formula	symmetry	theory	clamped-ion dielectric permittivity ε(∞)	min. optical phonon freq. (Γ point) [cm⁻¹]	wavenumber of the highest vibrational mode at the Brillouin zone center with TO–LO splitting [cm⁻¹]
thorium silver arsenide (ThAg₂As₂)	P-3m1, No. 164	r²SCAN	15.39	66	196